First-principles data

Calculations on Fe₂Pd₆Ag (C2/m) with PET-OMat-S (machine-learned potential) yield a bulk modulus K of 141 GPa.
With PET-OMAD-S (machine-learned potential), we obtain for Cu₂SnSeTe₂ (Cmc2₁) a bulk modulus K of 54 GPa.
With GGA-PBEsol, we obtain for TiPtPdAu (I4̄m2) a bulk modulus K of 218 GPa.
With MACE-MPA-0 (machine-learned potential), we obtain for Cr₃MoFe₂ (Amm2) a bulk modulus K of 192 GPa.
Calculations on TiV₃In₂ (Amm2) with r2SCAN meta-GGA yield a bulk modulus K of 134 GPa.
With MACE-MPA-0 (machine-learned potential), we obtain for Hf₃Ta₄TiSi₄ (Amm2) a bulk modulus K of 180 GPa.
Calculations on Fe5Ir4 (I4/mmm) with r2SCAN meta-GGA (remark: not the ground state) yield a bulk modulus K of 227 GPa.
Calculations on MnPt2Cu6 (C2/m) with GGA-PBEsol (remark: not the ground state) yield a bulk modulus K of 185 GPa.